formula; space group; method; result
KI; P63/mmc; a symmetry test for piezoelectricity; "maximum energy harvesting figure of merit e31,f²/ε 0.0 GPa; piezoelectric d coefficient for hydrostatic loading 0.0 pC/N; largest shear component of the piezoelectric tensor dij 0.0 pC/N; maximum thickness-shear electromechanical coupling coefficient k² 0.0 %"
B2CsO6Ta; R-3m; a symmetry test for piezoelectricity; "maximum energy harvesting figure of merit e31,f²/ε 0.0 GPa; piezoelectric d coefficient for hydrostatic loading 0.0 pC/N; largest shear component of the piezoelectric tensor dij 0.0 pC/N; maximum thickness-shear electromechanical coupling coefficient k² 0.0 %"
BeF4Sn; P2_1/m; a symmetry test for piezoelectricity; "maximum energy harvesting figure of merit e31,f²/ε 0.0 GPa; piezoelectric d coefficient for hydrostatic loading 0.0 pC/N; largest shear component of the piezoelectric tensor dij 0.0 pC/N; maximum thickness-shear electromechanical coupling coefficient k² 0.0 %"
LaSeF; P63/mmc; a symmetry test for piezoelectricity; "maximum energy harvesting figure of merit e31,f²/ε 0.0 GPa; piezoelectric d coefficient for hydrostatic loading 0.0 pC/N; largest shear component of the piezoelectric tensor dij 0.0 pC/N; maximum thickness-shear electromechanical coupling coefficient k² 0.0 %"
HI2In; Immm; a symmetry test for piezoelectricity; "maximum energy harvesting figure of merit e31,f²/ε 0.0 GPa; piezoelectric d coefficient for hydrostatic loading 0.0 pC/N; largest shear component of the piezoelectric tensor dij 0.0 pC/N; maximum thickness-shear electromechanical coupling coefficient k² 0.0 %"
F6Rb3Tb; P2_1/c; a symmetry test for piezoelectricity; "maximum energy harvesting figure of merit e31,f²/ε 0.0 GPa; piezoelectric d coefficient for hydrostatic loading 0.0 pC/N; largest shear component of the piezoelectric tensor dij 0.0 pC/N; maximum thickness-shear electromechanical coupling coefficient k² 0.0 %"
hexagonal praseodymium(III) oxide; -; a symmetry test for piezoelectricity; "maximum energy harvesting figure of merit e31,f²/ε 0.0 GPa; piezoelectric d coefficient for hydrostatic loading 0.0 pC/N; largest shear component of the piezoelectric tensor dij 0.0 pC/N; maximum thickness-shear electromechanical coupling coefficient k² 0.0 %"
rubidium hydride; P6_3/mmc; a symmetry test for piezoelectricity; "maximum energy harvesting figure of merit e31,f²/ε 0.0 GPa; piezoelectric d coefficient for hydrostatic loading 0.0 pC/N; largest shear component of the piezoelectric tensor dij 0.0 pC/N; maximum thickness-shear electromechanical coupling coefficient k² 0.0 %"
sodium thiocyanate; Pnma; a symmetry test for piezoelectricity; "maximum energy harvesting figure of merit e31,f²/ε 0.0 GPa; piezoelectric d coefficient for hydrostatic loading 0.0 pC/N; largest shear component of the piezoelectric tensor dij 0.0 pC/N; maximum thickness-shear electromechanical coupling coefficient k² 0.0 %"
SrIBr; Pnma; a symmetry test for piezoelectricity; "maximum energy harvesting figure of merit e31,f²/ε 0.0 GPa; piezoelectric d coefficient for hydrostatic loading 0.0 pC/N; largest shear component of the piezoelectric tensor dij 0.0 pC/N; maximum thickness-shear electromechanical coupling coefficient k² 0.0 %"
BCl3H4Li4; P6_3cm; DFT (r2SCAN); maximum energy harvesting figure of merit e31,f²/ε 1.8 GPa
Cs2F6NaSb; Fm-3m; a symmetry test for piezoelectricity; "maximum energy harvesting figure of merit e31,f²/ε 0.0 GPa; piezoelectric d coefficient for hydrostatic loading 0.0 pC/N; largest shear component of the piezoelectric tensor dij 0.0 pC/N; maximum thickness-shear electromechanical coupling coefficient k² 0.0 %"
Cl4ORbTa; P2/c; a symmetry test for piezoelectricity; "maximum energy harvesting figure of merit e31,f²/ε 0.0 GPa; piezoelectric d coefficient for hydrostatic loading 0.0 pC/N; largest shear component of the piezoelectric tensor dij 0.0 pC/N; maximum thickness-shear electromechanical coupling coefficient k² 0.0 %"
zirconyl sulfate; C2/c; a symmetry test for piezoelectricity; "maximum energy harvesting figure of merit e31,f²/ε 0.0 GPa; piezoelectric d coefficient for hydrostatic loading 0.0 pC/N; largest shear component of the piezoelectric tensor dij 0.0 pC/N; maximum thickness-shear electromechanical coupling coefficient k² 0.0 %"
ordered Rb0.4Na0.6NbO3; R3c; r2SCAN+rVV10; maximum energy harvesting figure of merit e31,f²/ε 114.5 GPa